Calculated properties

Compound, System, Functional, Remark, Result
the reaction CH3OH* → CH2OH* + H* on Rh(111) precovered with 11.9 O per nm², 1.01 nm² cell, harmonic transition-state theory on rev-vdW-DF2, "this method missed its lab check on clean surfaces' barriers; the barrier may be too high, as the path starts above the reactants' lowest state; any barrier to entering the layer is left out", "base-10 logarithm of the reaction probability per incident gas molecule at 300 °C, if not blocked by the layer -5.7"
bare Ni(111), "ordered monolayer of the phosphonic acid C18H39O3P (R-PO(OH)2 → RPO3* + H2, R = octadecyl), 4.81 molecules per nm², 1 per cell", r²SCAN+rVV10 on rev-vdW-DF2 geometries, not checked against measurements, "average reaction energy per adsorbate (uncoated surface and gas as reference, negative = favourable) -2.81 eV; work function of the unfunctionalized surface 5.00 eV"
extra O atom at an interstitial site near the SiO2/Si3N4 interface, "amorphous Si3N4 layer, 1.4 Å away from interface 2, bonded to 2 silicon atom(s) when the charge is +2 and 2 when it is -2", hybrid DFT (HSE06), one site in one model; its depth differs with its charge, "net spin magnetic moment in charge state -1 1 μ_B; length of the shortest bond formed by the O atom, with Si, charge state -1 1.599 angstrom; intrinsic atomic orbital (IAO) partial charge of O in charge state -1 -0.92 e; Hirshfeld spin population of the most spin-polarized atom, N, charge state -1 0.63 μ_B"
bilayer of H-MoSTe (S-Mo-Te from the bottom) on H-MoSTe (Te-Mo-S from the bottom) sliding from AbA BaB to AbA CbC stacking, "stacking notation starts at the bottom, capitals mark anions", rev-vdW-DF2, not checked against measurements; sensitive to the choice of valence shells, interlayer binding energy (in AbA CbC stacking) 23.10 meV/Å²; sliding energy barrier from AbA CbC stacking 22.44 meV per unit cell; sliding barrier per area (out of AbA CbC stacking) 2.320 meV/Å²; barrier to interlayer sliding (initial stacking AbA BaB) 12.06 meV per unit cell; peak interlayer shear stress (out of AbA CbC stacking) 601 MPa